Computed values

According to DFT-LDA, rhombohedral ordered Mg0.6Zn0.4O [R-3m, rhombohedral] (-1.5% biaxial strain parallel to (0001)) has an electron effective mass of 0.30 m_e. At the GGA-PBEsol level, cubic K2BiNbO6 [Fm-3m, cubic] shows an electron effective mass of 0.25 m_e.